r²SCAN ΔSCF on r²SCAN+rVV10 geometries predicts that an N atom (in C6H4N3; bonded to N and C, and to Zr of the surface) of reacted benzotriazole (split into C6H4N3 (on Zr) and H (on O)) on hydroxylated monoclinic ZrO2(-111), with 4.5 bridging OH per nm² (coverage 0.75 per nm²) (remark: not checked against measurements; other products may be lower) has a core-level N 1s binding-energy shift (relative to N bonded to N and C in gaseous benzotriazole) of -1.06 eV, an initial-state part of the N 1s shift (relative to N bonded to N and C in gaseous benzotriazole) of 0.58 eV and a final-state (screening) part of the N 1s shift (relative to N bonded to N and C in gaseous benzotriazole) of -1.64 eV. transition-state theory on optB88-vdW//r²SCAN+rVV10 predicts that the reaction O-H* + HfCl4 → O-HfCl3* + HCl on hydroxylated monoclinic HfO2(-111) surface with 2.3 terminal and 2.3 bridging OH groups per nm² (1.31 nm² slab cell, gas phase at 10 Pa) (remark: r2SCAN+rVV10 missed its lab check on sticking probabilities; the saddle may be that of another motion; with estimated vibrations) has an Arrhenius activation energy referenced to the adsorbed state at 250 °C of 0.47 eV, a log10 of the forward rate constant from the adsorbed state (s⁻¹) at 250 °C of 7.8, a log10(k_−1/s⁻¹) for the reverse step at 250 °C of 12.7 and a log10 of the reactive sticking coefficient at 250 °C of 0.0. LDA gives a rutile-based superlattice of TiO2 and GeO2 layered parallel to the (100) plane (2/2 cation-layer stacking, stress-free) (remark: not checked against measurements) an energy with respect to 0.5 rutile TiO2 + 0.5 rutile GeO2 of 0.6 meV per formula unit. harmonic transition-state theory on r²SCAN+rVV10//rev-vdW-DF2 gives loss of N(CH3)2 from surface-bound Al(CH2CHCH2)(N(CH3)2), giving Al(CH2CHCH2)* + N(CH3)2*, on Al/Ni-terminated NiAl(110) (remark: the same calculation in rev-vdW-DF2 missed its lab check on barriers; the saddle has no imaginary mode on a rigid slab) a log10 kf(200 °C) in s⁻¹ of 2.7, a log10 kf(300 °C) in s⁻¹ of 4.7, a log10 kf(400 °C) in s⁻¹ of 6.0 and a common logarithm of the rate constant of the back reaction in s⁻¹ per site, at 300 °C and unit coverages of 11.2. ωB97M-V/SMD//B3LYP-D4 gives the aqueous cleavage of the Si-N bond of SiH(NH2)2-NHSiH3 (a cluster model of hydrogen-rich nitride or polysilazane) by HF2⁻ (3 further explicit waters, etchant at 1 mol/L, associative path) (remark: this method missed its lab check) a reactant complex (RC) electronic energy relative to infinitely separated reactants of -44.2 kJ/mol, an electronic energy of the first transition state (Si-F bond formation) relative to the separated reactants of -34.3 kJ/mol, an electronic energy change from the separated reactants to the first intermediate (adduct) of -114.2 kJ/mol, an electronic energy change from the separated reactants to the second transition state, in which a new Si–F bond is formed of -45.6 kJ/mol, an electronic energy of the second intermediate (adduct) relative to the isolated reactants of -82.6 kJ/mol and an electronic energy of TS3 (H transfer) relative to the separated reactants of -51.4 kJ/mol. r²SCAN gives a Si dangling bond (backed by one Ge, one O and one Si) near the interface of HfO2/SiO2 on Si0.75Ge0.25(001) strained to Si (0.6 Å into the Si0.75Ge0.25 from interface 1, the upper (001) face of Si0.75Ge0.25 against SiO2, total charge 0, reaction: Si-H → bare Si + H in a nearby bond) (remark: one path at one site in one model; only H's modes are counted; the same calculation in HSE06 missed its lab check) a ZPE correction to the forward barrier (H) of -0.078 eV, a change in forward barrier height due to zero-point energy, deuterated of -0.055 eV, a zero-point energy correction to the reverse barrier for hydrogen of -0.059 eV, a zero-point contribution to the barrier of the back reaction with deuterium of -0.041 eV, a zero-point energy of the products minus that of the reactants, with hydrogen of -0.019 eV and a ΔZPE of reaction for D of -0.013 eV. B2GP-PLYP-D3(BJ)//ωB97X-D3(BJ) gives the gas-phase electron-impact dissociative ionization e + CFI2 → CFI⁺ + I + 2e (remark: not checked against measurements) a 0 K thermochemical limit for the reaction of 10.70 eV. TASK on r²SCAN geometries predicts that InAs (F-43m) with C on 6.25% of the As sites (1.1×10²¹ cm⁻³) (periodic array of neutral dopants, at the undoped r2SCAN+rVV10 lattice, no spin-orbit coupling) (remark: the same calculation in HSE06 missed its lab check) has an increase in the optical absorption threshold energy of 0.365 eV, an optical effective mass of the valence-band holes of 0.507 mₑ and an intraband plasma frequency of 1.74 eV. HSE predicts that a tantalum dopant on a silicon site in beta-silicon nitride (P6_3/m, hexagonal) (charge state +1) (remark: its small supercell probably lowers the symmetry) has an on-site force constant of Ta along the softest direction of 37.2 eV/Å², an on-site force constant of Ta along the intermediate principal axis of 45.6 eV/Å² and an on-site spring constant k_max of tantalum in the direction of greatest stiffness of 54.3 eV/Å². HSE gives Pt5AgSi (P4/mmm) (r2SCAN structure) a ballistic-limit conductance per cross-sectional area, current crossing the (001) plane of 0.840 ×10¹⁵ S/m², a ballistic-limit conductance per cross-sectional area, current crossing the (100) plane of 0.832 ×10¹⁵ S/m², a ballistic-limit conductance per cross-sectional area, current crossing the (110) plane of 0.831 ×10¹⁵ S/m², a ballistic-limit conductance per cross-sectional area, current crossing the (101) plane of 0.867 ×10¹⁵ S/m² and a ballistic-limit conductance per cross-sectional area, current crossing the (111) plane of 0.834 ×10¹⁵ S/m². r²SCAN gives an O atom (bonded to 2 In and 1 Ga; 3.95 Å from the defect) at interstitial H (charge -1; as H on metal; nearest metals Zn at 1.7 Å, In at 1.8 Å, Zn at 2.9 Å, Ga at 3.2 Å and In at 3.4 Å) in amorphous InGaZnO4 (cooled at 270 K/ps) (remark: such values missed their lab check; a learned potential made the glass; usually not the lowest form at this charge; includes a lasting rearrangement of the glass) a NQCC C_Q for ¹⁷O of 4.74 MHz and a quadrupolar asymmetry parameter ηQ of 0.68. r²SCAN gives a sulfur dopant on a fluorine site in alpha-aluminum fluoride (R-3c, rhombohedral) (remark: this charge state isn't settled) a shortest S–F separation, defect charge +5 of 1.51 Å, an off-center displacement of S (charge state +5) of 0.89 Å, a shortest S–F separation, defect charge +4 of 1.55 Å, an off-center displacement of S (charge state +4) of 1.45 Å, a shortest S–F separation, defect charge +2 of 1.75 Å and an off-center displacement of S (charge state +2) of 1.25 Å.